First-principles data

an adlayer of CO on Si/Ti-terminated C54-TiSi2(131) (axes a < b < c), 1.11 nm² cell by r²SCAN+rVV10//rev-vdW-DF2 (remark: not checked against measurements) -> average adsorption energy per adsorbate at a coverage of 12.7 nm⁻² (negative if bound) -1.05 eV
adlayer of iPr-dad on Ni(111), 1.32 nm² cell, iPr-dad: 1,4-diisopropyl-1,4-diazabutadiene by r²SCAN+rVV10//rev-vdW-DF2 (remark: not checked against measurements; its magnetic state may differ from rev-vdW-DF2's) -> average adsorption energy per adsorbate at a coverage of 1.5 nm⁻² (negative if bound) -2.97 eV, average adsorption energy per adsorbate at a coverage of 2.3 nm⁻² (negative if bound) -2.37 eV
rhodium (111) substrate carrying an adsorbed layer of atomic zinc, slab area 1.01 × 10⁻¹⁴ cm² per cell by r²SCAN+rVV10//rev-vdW-DF2 (remark: not checked against measurements; at best metastable in rev-vdW-DF2; lies above a mixture of thinner and denser layers in rev-vdW-DF2; the slab's lower magnetic state isn't used) -> average adsorption energy per adsorbate at a coverage of 17.9 nm⁻² (negative if bound) -2.29 eV
an adlayer of C6H6 on Si-terminated TiSi(210) (axes b < c < a), 0.97 nm² cell by rev-vdW-DF2 (remark: not checked against measurements) -> average adsorption energy per adsorbate at a coverage of 1.0 nm⁻² (negative if bound) -0.65 eV, average adsorption energy per adsorbate at a coverage of 2.1 nm⁻² (negative if bound) -0.65 eV, average adsorption energy per adsorbate at a coverage of 3.1 nm⁻² (negative if bound) -0.62 eV, average adsorption energy per adsorbate at a coverage of 4.1 nm⁻² (negative if bound) -0.62 eV
CH3/Ti5Si3(0001), Si/Ti-terminated surface, slab area 1.44 × 10⁻¹⁴ cm² per cell by r²SCAN+rVV10//rev-vdW-DF2 (remark: not checked against measurements; run without spin, with rev-vdW-DF2's change with spin added) -> average adsorption energy per adsorbate at a coverage of 2.8 nm⁻² (negative if bound) -2.74 eV, average adsorption energy per adsorbate at a coverage of 4.2 nm⁻² (negative if bound) -2.35 eV, average adsorption energy per adsorbate at a coverage of 9.7 nm⁻² (negative if bound) -1.71 eV
AlCl on Ru(0001), slab area 1.02 × 10⁻¹⁴ cm² per cell by r²SCAN+rVV10//rev-vdW-DF2 (remark: not checked against measurements; at best metastable in rev-vdW-DF2) -> average adsorption energy per adsorbate at a coverage of 11.8 nm⁻² (negative if bound) -3.47 eV
molybdenum (110) substrate carrying an adsorbed layer of atomic zinc, slab area 1.12 × 10⁻¹⁴ cm² per cell by r²SCAN+rVV10//rev-vdW-DF2 (remark: not checked against measurements; lies above a mixture of thinner and denser layers in rev-vdW-DF2) -> average adsorption energy per adsorbate at a coverage of 2.7 nm⁻² (negative if bound) -2.06 eV, average adsorption energy per adsorbate at a coverage of 5.3 nm⁻² (negative if bound) -2.19 eV, average adsorption energy per adsorbate at a coverage of 8.0 nm⁻² (negative if bound) -2.25 eV, average adsorption energy per adsorbate at a coverage of 10.7 nm⁻² (negative if bound) -2.33 eV
an adlayer of CH3 on Mo/Si-terminated tetragonal MoSi2(110), 1.25 nm² cell by optB88-vdW//rev-vdW-DF2 (remark: not checked against measurements; the surface itself rearranges) -> average adsorption energy per adsorbate at a coverage of 8.8 nm⁻² (negative if bound) -1.88 eV, average adsorption energy per adsorbate at a coverage of 9.6 nm⁻² (negative if bound) -1.81 eV, average adsorption energy per adsorbate at a coverage of 10.4 nm⁻² (negative if bound) -1.68 eV
CO on Ir(111), slab area 1.03 × 10⁻¹⁴ cm² per cell by RPBE//rev-vdW-DF2 (remark: at best metastable in rev-vdW-DF2; a forced packing, past saturation) -> average adsorption energy per adsorbate at a coverage of 18.4 nm⁻² (negative if bound) 0.21 eV
Si-terminated MnP-type RhSi(011) with an adlayer of NH3 (axes b < a < c), slab area 1.58 × 10⁻¹⁴ cm² per cell by rev-vdW-DF2 (remark: not checked against measurements; at best metastable in rev-vdW-DF2) -> average adsorption energy per adsorbate at a coverage of 5.1 nm⁻² (negative if bound) -0.70 eV
an adlayer of CO on Ni/Si-terminated NiSi(111), 1.16 nm² cell by r²SCAN+rVV10//rev-vdW-DF2 (remark: not checked against measurements; the surface itself rearranges; at best metastable in rev-vdW-DF2; a forced packing, past saturation) -> average adsorption energy per adsorbate at a coverage of 12.1 nm⁻² (negative if bound) -0.67 eV
AlF/CoAl(110), Al/Co-terminated surface, slab area 0.91 × 10⁻¹⁴ cm² per cell by optB88-vdW//rev-vdW-DF2 (remark: not checked against measurements) -> average adsorption energy per adsorbate at a coverage of 13.2 nm⁻² (negative if bound) -2.28 eV